DFT results

crystal & system & method & remark & ²⁷Al principal hyperfine constant Aii (smallest in magnitude) [MHz] & intermediate-magnitude principal component of A(²⁷Al) [MHz] & largest-magnitude principal component of A(²⁷Al) [MHz] \\
\hline
α-Al₂O₃ & Sb incorporated on the Al sublattice (Sb_{Al}), charge +1, spin 1/2, about C3 symmetry, nucleus: Al with 6 O at 1.81 to 1.98 Å, 2.93 Å from the atom with the most spin, mean of 3 alike & HSE06 & this charge is never the stable one; the isotropic part lacks core polarization & -3.15 & -4.09 & -4.45 \\
wurtzite AlN & vacancy on the N sublattice (V_{N}), charge +2, spin 1/2, about C3v symmetry, nucleus: Al with 4 N at 1.86 to 1.93 Å, 5.1 Å from the atom with the most spin, mean of 3 alike & HSE06 & the isotropic part lacks core polarization & 2.36 & 2.48 & 3.69 \\